First-principles data

According to r2SCAN+D3(BJ)-ATM, Ba2CdTeO6 (R-3) (+1.2% (0001) biaxial strain) has a lowest optical phonon at the zone centre (negative if imaginary) of 59.29 cm⁻¹, a mean electronic relative permittivity of 4.133 and a long-wavelength refractive index (mean over directions) of 2.033.
According to DFT (PBEsol), CaHgC4N4S4 (I-4) (remark: doubtful: two programs disagree under PBEsol) has a hole mass (harmonic mean over directions) of 3.773 m_e.
At the DFT-LDA level, YSbO2F2 (P-4m2) shows a volume of 13 Å³ per atom.
According to DFT (r2SCAN), γ'-molybdenum monocarbide (under 4 GPa pressure) (remark: without LO-TO splitting) has a top optical phonon of 711 cm⁻¹.
At the DFT (r2SCAN) level, MgSe (Pmmn) shows a shear modulus (Hill average) of 13.29 GPa, a Young's modulus (Hill average) of 35.34 GPa, a Poisson's ratio (Hill average) of 0.329, a longitudinal speed of sound in a polycrystal of 4.131 km/s and a transverse speed of sound in a polycrystal of 2.085 km/s.
At the hybrid DFT (HSE06) level, TaNbSi2C4 (P3m1) shows a calculated band gap of 0.0 eV.
At the rVV10 level, PbMn2I6 (C2/m) shows a largest spin moment on one atom of 4.531 μB.
At the DFT (PBEsol) level, Ti2ZnAl (I4/mmm) shows a volume of 15 Å³ per atom.
According to r2SCAN+rVV10, Ge2SeS (Pmc21) has a volume of 22 Å³ per atom.
At the rVV10 level, HfZrS4 (P2/m) (-3% [010] uniaxial strain, lateral dimensions fixed) shows a lowest optical phonon at the zone centre (negative if imaginary) of 21.99 cm⁻¹.
According to hybrid DFT (HSE06), La2Pd2PNO2 (P4mm) (remark: doubtful: this method may have relaxed the cell to another structure than the given one) has a volume of 17 Å³ per atom.
According to PBEsol on HSE06 bands + spin-orbit coupling, AlBN2 (P3m1) (at 2 GPa) has an electron mobility at 300 K (mean over directions) of 146.1 cm²/(V s), an electron mobility at 300 K (in the basal plane) of 103.3 cm²/(V s) and an electron mobility at 300 K (along c) of 231.6 cm²/(V s).